Q: What does DFT-HSE06 give for AlGaO5Si (Cmc21) (remark: doubtful: it includes the strain energy of another functional's geometry)?
A: The energy relative to the composition-weighted average of Al2SiO5 and Ga2SiO5 in their Cmcm forms is 4.510 meV per atom.